the reaction of Ru(acac)2* with H* to form Ru(acac)* and Hacac* on the Ru(10-11) surface (Hacac: acetylacetone (enol), acac: acetylacetonate) was studied in r2SCAN+rVV10//rev-vdW-DF2 (remark: the same calculation in rev-vdW-DF2 missed its lab check; only an estimate, as no saddle converged), where its activation barrier from the separately adsorbed reactants equals 2.10 eV.

The reaction H* + Br* → HBr(g) (recombinative desorption) at the two atoms of one dimer (Si-H and Ge-Br) on otherwise H-terminated Si(001)-(2×1) (2.36 nm² slab cell) was studied in transition-state theory on rev-vdW-DF2//r2SCAN+rVV10 (remark: r2SCAN+rVV10 missed its lab check on barriers; the products lie above the transition state; the saddle may be that of another motion), where its log10 of the rate constant of crossing the barrier in s⁻¹ (400 °C) equals -2.5, its log10 of the rate constant of crossing the barrier in s⁻¹ (600 °C) equals 1.4, its log10 of the rate constant of crossing the barrier in s⁻¹ (800 °C) equals 3.8 and its log10 of the rate constant of crossing the barrier in s⁻¹ (1000 °C) equals 5.5.

the aqueous cleavage of the Si-O bond of Si(OH)3-OTi(OH)3 (a cluster model of a silicate of Ti) by water (3 further explicit waters, in pure water, associative path) was studied in PBE0-D3(BJ)/SMD//B3LYP-D4 (remark: this method missed its lab check; in ωB97M-V/SMD it lies below a neighboring minimum, so is no barrier from that side; includes the metal's uptake of water; the metal may hold too few waters; forms with a further bridge, which can be much lower, were left out), where its Gibbs energy of the first transition state relative to the separated reactants (Si-O forms and H transfer, 25 °C) equals 59.8 kJ/mol and its Gibbs energy of the second transition state relative to the separated reactants (Si-O breaks, 25 °C) equals 72.0 kJ/mol.

the loss of one H atom from adsorbed CH2NH to the Rh(111) surface, leaving CHNH* and H* was studied in rev-vdW-DF2, where its C-H distance in the transition state (breaking bond) equals 1.45 Å, its magnitude of the transition state's imaginary frequency (rigid slab) equals 693 cm-1, its net Bader charge on the adsorbate in the transition state equals -0.26 e and its zero-point correction to the forward barrier equals -0.13 eV.

Within optB88-vdW//r2SCAN+rVV10, bis(tert-butylimido)bis(dimethylamido)molybdenum adsorbed on a full inhibitor layer of (dimethylamino)trimethylsilane (bound by SiMe3(NMe2) → SiC5H14N* + ½ H2; 2.0 per nm²), less one molecule per cell, on clean (110) facet of Mo (lateral cell area: 1.54 nm²) (remark: not checked against measurements) is found to have a molecular adsorption energy (negative if bound) of -3.02 eV.

Within r2SCAN-D4/SMD//B3LYP-D4, the aqueous cleavage of the Zr-O bond of Zr(OH)2F-OZr(OH)3 (a cluster model of ZrO2) by HF with H3O⁺ (3 further explicit waters, etchant at 1 mol/L, its parts already together, a path on which the metal first binds the new group) (remark: this method missed its lab check; includes the metal's uptake of water; the metal may hold too few waters; forms with a further bridge, which can be much lower, were left out) is found to have a Gibbs energy of the fourth transition state relative to the separated reactants (Zr-O breaks, 25 °C) of -110.1 kJ/mol and a Gibbs energy of the product complex relative to the separated reactants (25 °C) of -125.4 kJ/mol.

the gas-phase reaction LiI → Li + I was studied in r2SCAN-D4//PBE0-D3(BJ) (remark: not checked against measurements), where its bond dissociation enthalpy at 298 K equals 334.4 kJ/mol.

An O atom (bonded to 2 Ga and 1 Zn; 3.64 Å from the defect) at interstitial H (charge +1; as a hydroxyl; nearest metals Ga at 2.3 Å, Zn at 2.6 Å, Zn at 2.8 Å, Ga at 3.3 Å and In at 3.5 Å) in low-density amorphous InGaZnO4 (5.24 g/cm³) was studied in r2SCAN meta-GGA (remark: such values missed their lab check; a learned potential made the glass), where its quadrupole coupling C_Q of ¹⁷O equals 5.12 MHz and its field-gradient asymmetry η equals 0.66.

Within PBEsol ΔSCF on r2SCAN+rVV10 geometries, a C atom (in C4H10Al; bonded to 2 H, C and Al; C-C 1.54 Å, C-Al 1.97 Å) of the adsorbed product of the step O-H* + AlEt3 → O-AlEt2* + C2H6 on α-cristobalite SiO2(101) with 4.9 single silanols per nm² (coverage 0.61 per nm²) (remark: its lab check passed, but had no case like this; the product may have lower forms) is found to have a core-level C 1s binding energy (from the vacuum level of the adsorbate-free surface, calibrated to one measured line) of 289.08 eV.

Within r2SCAN+rVV10, P21/c monoclinic ZrO2 with 12.5% La and 6.25% Ge cation-site substitution and 3.12% compensating O-site vacancies (fully relaxed, single Zr26La4Ge2O62 SQS) is found to have a density of 5.880 g/cm³ and an effective polar phonon frequency of 324 cm-1.

An O atom (neighbours In at 2.12 Å (which has 5 O), In at 2.15 Å (6 O), In at 2.19 Å (5 O), In at 2.20 Å (5 O)) in a-In2O3 (pristine structure from quench run 4, 1 eV line broadening, absolute energy scale set by the measured peak of ZnO) was studied in r2SCAN with half a core hole (remark: such values missed their lab check; a learned potential made the glass), where its onset of the O K-edge absorption (where the cross-section reaches 0.25 Mb) equals 531.68 eV, its centroid of the O K-edge absorption (over 528 to 548 eV) equals 538.69 eV, its peak energy of the O K-edge absorption (1st of 3 peaks) equals 533.7 eV, its peak energy of the O K-edge absorption (2nd of 3 peaks) equals 535.7 eV and its peak energy of the O K-edge absorption (3rd of 3 peaks) equals 538.9 eV.

gaseous InMe(CF3) (name: methyl(trifluoromethyl)indium) was studied in ωB97M-V//ωB97X-D3(BJ), where its In 5s share of the extra electron's orbital in the relaxed anion equals 34 %, its In 5p share of the extra electron's orbital in the relaxed anion equals 33 %, its C 2p share of the extra electron's orbital in the relaxed anion equals 19 %, its C 2s share of the extra electron's orbital in the relaxed anion equals 5 %, its share of the extra electron's orbital in the relaxed anion that lies outside the free atoms' occupied shells equals 5 % and its root-mean-square radius of the extra electron's orbital in the relaxed anion equals 2.1 Å.